First-principles data

manganese zinc nitride (Mn3ZnN) in Pm-3m, #221, at the lattice parameters of Ni3ZnN by revPBE => D(E) averaged from about 0.2 eV below to about 0.2 eV above EF 0.849 states/eV per atom, spin polarization P close to the Fermi level -20.42 %, maximum local spin moment 1.488 μ_B; vs experiment: unstrained Mn3ZnN (cubic, Pm-3m): ordered moment = 1 μB (for Mn, 4.2 K, Mn II site)
molybdenum cobalt nickel silicide (MoCoNiSi6) in I4mm, #107, under biaxial strain of +1.5% in the (001) plane by PET-OMAD-S (machine-learned potential) => strain energy 3.804 meV/atom, avg. in-plane stress (+ = tension) 2.957 GPa